Simulation summary

PtPd₂RuSi₄ (Pm, #6)
functional: PBE
density: 8.757 g/cm³
mean distance to the nearest neighbour: 2.429 Å
lattice constant a: 5.624 Å
lattice constant b: 3.347 Å
lattice constant c: 6.259 Å
β of the conventional cell: 90.16 °

Ba₂SnTiO₆ (Amm2, #38)
functional: PBE
density: 6.349 g/cm³
mean distance to the nearest neighbour: 2.140 Å
lattice constant a: 8.124 Å
lattice constant b: 5.863 Å
lattice constant c: 5.900 Å
mean distance from the Sn site to its 6 nearest neighbours: 2.088 Å

InGa₇S₈ (P3m1, #156)
functional: PBE+D3(BJ)
density: 4.015 g/cm³
mean distance to the nearest neighbour: 2.379 Å
lattice constant a: 3.638 Å
lattice constant c: 31.01 Å
mean distance from the S site to its 3 nearest neighbours: 2.379 Å

Ba2HfVO6 (P4/mmm)
functional: PBE
density: 7.338 g/cm³
mean distance to the nearest neighbour: 2.175 Å
lattice constant a: 5.753 Å
lattice constant c: 4.104 Å
mean distance from the Hf site to its 6 nearest neighbours: 2.084 Å

Ge2SSe3 (P3m1)
functional: PBE+D3(BJ)
density: 5.314 g/cm³
mean distance to the nearest neighbour: 2.526 Å
lattice constant a: 3.549 Å
lattice constant c: 11.87 Å
mean distance from the Ge site to its 6 nearest neighbours: 2.533 Å

WTiAl₁₀ (P312, #149)
functional: PBEsol
density: 4.455 g/cm³
mean distance to the nearest neighbour: 2.758 Å
lattice constant a: 4.911 Å
lattice constant c: 8.951 Å
mean distance from the W site to its 12 nearest neighbours: 2.790 Å

SnGeBi₄S₈ (C2/m, #12)
functional: rVV10
density: 5.883 g/cm³
mean distance to the nearest neighbour: 2.780 Å
lattice constant a: 25.29 Å
lattice constant b: 4.072 Å
lattice constant c: 7.070 Å
β of the conventional cell: 95.44 °

Al₃As₂Sb (Cm, #8)
functional: r²SCAN
density: 3.909 g/cm³
mean distance to the nearest neighbour: 2.493 Å
lattice constant a: 21.46 Å
lattice constant b: 4.133 Å
lattice constant c: 7.163 Å
β of the conventional cell: 109.4 °